Computed values

RuO(hfac) adsorbed on Ru(0001), hfac: hexafluoroacetylacetonate
functional: rev-vdW-DF2
shortest Ru_ads–Ru_surf distance: 2.31 Å
nearest surface Ru distance from adsorbate O: 2.02 Å
nearest surface Ru distance from adsorbate C: 2.11 Å
maximum Ru-O bond length within the adsorbate: 1.96 Å
maximum O-C bond length within the adsorbate: 1.38 Å
max. C-C bond length (adsorbate): 1.53 Å